Calculated properties

When monoclinic P21/c ZrO2 with 6.25% of the cation sites substituted by Mo and 3.12% left vacant for charge compensation (stress-free, one quasi-random Zr29Mo2O64 cell) is calculated with r²SCAN+rVV10, the Mo effective coordination number is 4.9, the mean bond length around Mo is 1.895 Å, the Zr effective coordination number is 6.7, the mean bond length around Zr is 2.139 Å, the O effective coordination number is 3.3 and the mean bond length around O is 2.118 Å.

When H⁻ formation from gaseous BH3(OH2) by electron-induced ion-pair dissociation, leaving BH2(OH2)⁺ is calculated with B2GP-PLYP-D3(BJ)//ωB97X-D3(BJ) (remark: not checked against measurements), the Eth (thermochemical, 0 K) is 9.34 eV.

We ran transition-state theory on HSE06-D3(BJ)//r²SCAN+rVV10 on the reaction O-H* + Hf(NMe2)4 → O-Hf(NMe2)3* + HNMe2 (Hf(NMe2)4 = tetrakis(dimethylamido)hafnium) at a full inhibitor layer of 2,2,6,6-tetramethyl-3,5-heptanedione (enol) (bound by Hthd + OH* → C11H19O2* + H2O; 1.7 per nm²) on amorphous HfO2 with 6.7 OH per nm² (1.19 nm² cell, gas at 10 Pa) (remark: not checked against measurements; a surface atom is drawn up, over an unknown barrier; an unconfirmed saddle; one patch of a glass that a learned potential made; with estimated vibrations) and found that its log10 of the site-normalized net reaction rate in s⁻¹ at 150 °C, with competing channels neglected is -20.6, its log10 of the site-normalized net reaction rate in s⁻¹ at 250 °C, with competing channels neglected is -17.7 and its log10 of the site-normalized net reaction rate in s⁻¹ at 350 °C, with competing channels neglected is -15.7.

When an O atom (bonded to 2 In, 1 Ga and 1 Zn; to 2 In and 1 Zn without the defect; 2.59 Å from the defect) at interstitial H (charge -1; as H on metal; nearest metals In at 1.8 Å, In at 1.9 Å, Ga at 3.1 Å, Ga at 3.2 Å and Zn at 3.4 Å) in amorphous InGaZnO4 is calculated with r²SCAN (remark: not checked against measurements; a learned potential made the glass; usually not the lowest form at this charge; includes a lasting rearrangement of the glass; without the cell's charged background, about 0.2 eV higher per unit of positive charge; with the core hole its sign may differ), the initial-state chemical shift of the O 1s binding energy from its mean in the defect-free film is -0.72 eV and the initial-state O 1s core-level binding energy shift relative to the same atom in the defect-free structure is -0.20 eV.